r2SCAN meta-GGA gives Zr2Co2NiPd (space group C2/m) a heat of formation of -0.3 eV atom⁻¹.

r2SCAN meta-GGA predicts that NiAs-type SnCu (shear strain of +3% between the [0001] and [11-20] directions) (remark: without LO-TO splitting) has a maximum zone-center phonon frequency (no LO-TO splitting) of 230 cm^-1.

rVV10 gives TaMn4Ru (space group F-43m) (biaxial ε_∥ = +2%, (111) plane) a DOS near E_F (about ±0.2 eV) of 1.113 states/eV per atom, an E_strain of 14.06 meV per atom and an average in-plane stress (σ_xx + σ_yy)/2 (tensile > 0) of 8.890 GPa.

r2SCAN+SOC predicts that Ni3PtN (space group Pm-3m) has a DOS near E_F (about ±0.4 eV) of 1.200 states/eV per atom.

GGA-PBEsol gives PtRhCu10 (space group C2/m) a heat of formation of 0.0 eV atom⁻¹.

BEEF-vdW predicts that HfZrPt2S6Se2 (space group Cm) has a heat of formation of -1.0 eV atom⁻¹.

BEEF-vdW gives Au2Br3Cl (space group Pm) (at 4 GPa) (remark: doubtful) a DOS near E_F (about ±0.2 eV) of 0.620 states/eV per atom.

r2SCAN meta-GGA predicts that Ga2CS (space group P-4m2) has a harmonic mean of the directional hole effective masses of 0.333 m_e.

HSE06+D3(BJ) gives InAl2GaTeSe3 (space group Cm) a harmonic mean of the directional hole effective masses of 0.333 m_e, a Voigt–Reuss–Hill shear modulus of 19.16 GPa, a Hill-averaged Young's modulus of 48.05 GPa, a highest zone-center phonon frequency of the computed cell of 388.9 cm^-1, an alloy formation enthalpy from the Cm parent compounds InGa3TeSe3 and InAl3TeSe3 of -11.99 meV per atom and a Poisson's ratio (Hill) of 0.254.

HSE06 hybrid DFT predicts that TlAlPAs (space group R3m) has a calculated direct band gap of 0.848 eV.

PET-OMAD-S (machine-learned potential) gives W4ZnGeC2 (space group P-6m2) an elastic constant C44 of 118.2 GPa, a Poisson's ratio (Hill) of 0.312, a longitudinal wave velocity of the polycrystalline aggregate of 4.803 km s⁻¹, an isotropic aggregate V_S of 2.512 km s⁻¹ and a θ_D^el of 354.4 K.

HSE06 hybrid DFT predicts that AlGa3N3P (space group Cm) has an alloy formation enthalpy from the Cm parent compounds Ga4N3P and Al4N3P of -3.437 meV per atom.

evGW@r2SCAN predicts that SrO2 (space group Cmcm) (uniaxially strained by +2.25% along [001]) has a calculated direct band gap of 6.868 eV.

HSE06 hybrid DFT predicts that B2Al3P3Sb2 (space group R3m) has a heat of formation of -0.1 eV atom⁻¹.

r2SCAN+SOC gives HfGeS (space group P4/nmm) (remark: doubtful) a DOS near E_F (about ±0.4 eV) of 0.093 states/eV per atom.

In the lab, CdS (wurtzite, zincblende) at ambient pressure shows a band gap of 2.42 eV (300 K, direct). PBE0 predicts that CdS (space group P63mc) (at 6 GPa) has a calculated energy gap of 3.0 eV.

r2SCAN meta-GGA predicts that In4Al2AsP5 (space group P3m1) has a harmonic mean of the directional hole effective masses of 0.247 m_e.

DFT-LDA predicts that Y2CoRh2Ge (space group C2/m) has a DOS near E_F (about ±0.4 eV) of 0.754 states/eV per atom.

r2SCAN meta-GGA gives Lu4N2TeSSe (space group Cm) a heat of formation of -2.0 eV atom⁻¹.

MACE-MPA-0+D3(BJ) (machine-learned potential) predicts that AsSBr (space group P21/m) has a heat of formation of -0.5 eV atom⁻¹.

DFT-LDA gives ScVO2Cl2 (space group Pmm2) a magnetic moment of 0.3 μB per atom.

GGA-PBEsol predicts that InB4Sb5 (space group Imm2) has a heat of formation of 0.4 eV atom⁻¹.

GGA-PBEsol gives MgZr2C (space group R-3m) a ρλ figure of merit for basal-plane transport of 22.57 10⁻¹⁶ Ω m², a ρλ figure of merit for c-axis transport of 46.73 10⁻¹⁶ Ω m², a Poisson's ratio (Hill) of 0.230, a longitudinal wave velocity of the polycrystalline aggregate of 5.910 km s⁻¹, an isotropic aggregate V_S of 3.499 km s⁻¹ and a θ_D^el of 437.5 K.

LAK gives Hf2GeN (space group P63/mmc) (biaxial ε_∥ = +2.4%, (0001) plane) a DOS near E_F (about ±0.2 eV) of 0.376 states/eV per atom and an average in-plane stress (σ_xx + σ_yy)/2 (tensile > 0) of 4.808 GPa.

r2SCAN meta-GGA predicts that B3P2Sb (space group P3m1) (biaxial ε_∥ = -0.5%, (0001) plane) has a lowest optical phonon frequency at Γ (imaginary shown as negative) of 129.4 cm^-1, an isotropic average of the lattice thermal conductivity tensor at room temperature of 150.6 W m⁻¹ K⁻¹, a lattice contribution to the thermal conductivity normal to the c axis at room temperature of 185.1 W m⁻¹ K⁻¹, a lattice thermal conductivity in the c direction at room temperature of 81.60 W m⁻¹ K⁻¹ and an orientation-averaged phonon thermal conductivity at room temperature for isotopically pure material of 174.1 W m⁻¹ K⁻¹.

GGA-PBEsol predicts that FeSi-type RuSi (space group P213) (-0.5% uniaxial strain along [110]) has an E_strain of 0.306 meV per atom and a longitudinal stress in uniaxial tension (+) or compression (−) of -1.516 GPa.

HISS predicts that VNb2 (space group I4/mmm) has a V/N of 16 Å3/atom.

WC gives In2Ge2Ga2TeSe5 (space group Amm2) (remark: doubtful: it includes the strain energy of another functional's geometry) a heat of formation of -0.4 eV atom⁻¹.

WC gives BaCdSn (space group P63mc) an elastic constant C33 of 35.10 GPa, an elastic constant C44 of 37.94 GPa, a Poisson's ratio (Hill) of 0.241, a longitudinal wave velocity of the polycrystalline aggregate of 3.308 km s⁻¹, an isotropic aggregate V_S of 1.933 km s⁻¹ and a θ_D^el of 203.7 K.

EAM (force field) predicts that MoCuAl4 (space group I4/mmm) has a lowest optical phonon frequency at Γ (imaginary shown as negative) of -110.7 cm^-1.

PBEsol+D3(BJ) gives BeZn2STe2 (space group P63mc) a lowest optical phonon frequency at Γ (imaginary shown as negative) of 31.16 cm^-1.

SG4 gives LaMgAg2In2 (space group P-3m1) a DOS near E_F (about ±0.2 eV) of 0.587 states/eV per atom.